DFT results

Formula	Symmetry	System	Functional	Result
Cr6AlGe	Pm-3	-	r2SCAN	chromium electric field gradient (Vzz) -2.61 ×10²¹ V/m²; EFG asymmetry parameter η at the Cr site 0.47; size of the Cr NMR quadrupolar coupling CQ 9.46 MHz; highest nuclear quadrupole resonance frequency of chromium 4.90 MHz; aluminum electric field gradient (Vzz) -0.04 ×10²¹ V/m²; germanium electric field gradient (Vzz) 0.72 ×10²¹ V/m²
rhombohedral Rb4La3SbS8	#166	-	r²SCAN+rVV10	formation energy relative to the convex hull 25 meV/atom; atomisation energy per atom 4.55 eV per atom; D_calc 3.99 g/cm3; formation energy with SOC -1.835 eV per atom
orthorhombic Hf3PdPt2In2Al	#38	-	r2SCAN	ħω_p 3.04 eV; root mean square (RMS) electron velocity on the Fermi surface 5.43 ×10⁵ m/s; λ × ρ0 29.1 ×10⁻¹⁶ Ω m²; minimum plasma frequency 0.85 eV; maximum plasma energy ħω_p 5.11 eV; product of resistivity and electron mean free path along the most favourable axis 10.3 ×10⁻¹⁶ Ω m²
orthorhombic NbP2O7	#29	-	r²SCAN shifted to the HSE06 gap	static index of refraction (electronic only) 1.81; high-frequency dielectric constant 3.27; RI at 589 nm 1.97; long-wavelength Δn 0.058; birefringence value (Δn) at λ = 589 nm 0.593; absorption threshold for vertical transitions at α = 1 μm⁻¹ 1.87 eV
tetragonal TaCrPt14	#123	-	r2SCAN	Bader partial charge averaged over Ta sites 1.89 e; Bader partial charge averaged over Cr sites 1.22 e; Bader partial charge averaged over Pt sites -0.22 e
triclinic K2Cu3CoF12	#2	-	r²SCAN+U	dNN(Co–F) 1.79 Å; dNN(Cu–F) 1.86 Å; dNN(K–F) 2.57 Å
tetragonal Sc4RhZn3	#123	-	r2SCAN	V/N 18.0 Å³ per atom
triclinic Bi14WO24	#1	-	HSE06	calculated energy band gap 3.80 eV
rhombohedral HfTa2Co9	#166	-	r2SCAN	formation enthalpy -0.09 eV per atom
monoclinic Ba4SbTe2I	#10	-	r²SCAN+rVV10	electron band mass 0.39 m0
monoclinic Cd3In2Cl8	#12	-	r²SCAN+rVV10 shifted to the HSE06 gap	static index of refraction (electronic only) 1.91; high-frequency dielectric constant 3.66; RI at 589 nm 1.98; long-wavelength Δn 0.044; birefringence value (Δn) at λ = 589 nm 0.053; Abbe number Vd 18
orthorhombic CoV2O6	#38	-	r²SCAN+U	hole mass along the b-axis 2.3 m0; hole effective mass along the c axis 3.7 m0; hole effective mass along a 5.4 m0
Ba4Sn2Bi5	P2/m	-	r²SCAN+rVV10	smallest tin–tin separation d_min 2.85 Å; dNN(Sn–Bi) 3.05 Å; smallest bismuth–bismuth separation d_min 3.26 Å; dNN(Ba–Bi) 3.55 Å
monoclinic K2SrMnBr6	#14	-	r²SCAN+U+rVV10	potassium electric field gradient (Vzz) -0.84 ×10²¹ V/m²; EFG asymmetry parameter η at the K site 0.42; size of the K NMR quadrupolar coupling CQ 1.23 MHz; highest nuclear quadrupole resonance frequency of potassium 0.632 MHz; strontium electric field gradient (Vzz) 0.75 ×10²¹ V/m²; EFG asymmetry parameter η at the Sr site 0.33
orthorhombic MoFeAs2	#26	-	r2SCAN	net magnetic moment μ 0.58 μB/atom
Mn3FeN4	I-42m	-	r2SCAN	B0 154 GPa
FeV(PO4)2	P1	-	r²SCAN+U	calculated energy band gap 0.57 eV
cubic TiVRuSn	#216	-	r2SCAN	average Bader volume of Ti 10.6 Å^3; average Bader volume of V 12.5 Å^3; average Bader volume of Ru 21.3 Å^3; average Bader volume of Sn 19.2 Å^3
hexagonal AuF3	#178	-	r²SCAN+rVV10	electron band mass 2.70 m0
orthorhombic Na2CaRuO4	#74	Mössbauer hyperfine parameters of 99Ru	r2SCAN	ruthenium isomer shift referenced to metallic ruthenium -0.32 mm/s; Ru quadrupole interaction eQV_zz 0.54 mm/s; ruthenium electric field gradient (Vzz) 7.02 ×10²¹ V/m²; EFG asymmetry parameter η at the Ru site 0.04
monoclinic Sc8SiTe3	#6	-	r2SCAN	B0 74 GPa
orthorhombic CaAgP	#62	-	r2SCAN	calcium electric field gradient (Vzz) 0.83 ×10²¹ V/m²; EFG asymmetry parameter η at the Ca site 0.36; size of the Ca NMR quadrupolar coupling CQ 0.815 MHz; highest nuclear quadrupole resonance frequency of calcium 0.172 MHz; silver electric field gradient (Vzz) -2.66 ×10²¹ V/m²; EFG asymmetry parameter η at the Ag site 0.94
triclinic SrCa7Mn6Ti2O23	#1	-	r²SCAN+U	single-crystal elastic constant C45 4.3 GPa; single-crystal elastic constant C46 1.4 GPa; single-crystal elastic constant C56 -0.3 GPa
hexagonal BaMn3Ge2	#194	-	r2SCAN	abs. cross section per particle volume (small sphere in water, 400–700 nm) 16 μm²/μm³; abs. cross section per particle volume (small sphere in water, 700–1350 nm) 7.1 μm²/μm³
trigonal Zr2Ir12Si7	#147	-	r2SCAN	N(EF) with SOC 0.16 per eV per atom; atomisation energy per atom including spin-orbit effects 6.55 eV per atom
monoclinic Li2Y2NpS6	#12	-	r2SCAN	electron band mass 4.60 m0
tetragonal CeAgNSe	#129	-	r2SCAN	occupation n_2p per N atom 3.7; centre of gravity of the occupied N 2p states with respect to the top of the valence band -2.20 eV; occupation n_4p per Se atom 4.7; centre of gravity of the occupied Se 4p states with respect to the top of the valence band -2.67 eV
triclinic Cu2AuF8	#2	-	r²SCAN+rVV10	B0 42 GPa
Ir2CuGe	Fm-3m	-	r2SCAN	N(EF) with SOC 0.34 per eV per atom
triclinic Yb2Cu(SO4)2(TeO3)2	#2	-	r²SCAN+U	average Bader volume of Yb 12.2 Å^3; average Bader volume of Cu 9.1 Å^3; average Bader volume of Te 19.9 Å^3; average Bader volume of S 3.5 Å^3; average Bader volume of O 15.3 Å^3
orthorhombic Y2Ru3Ga4	#69	-	r2SCAN	B0 113 GPa
MgPt9Zn2	P4/mmm	-	r2SCAN	imaginary part of the interband dielectric function at 3 eV 12; imaginary part of the interband dielectric function at 5 eV 4.6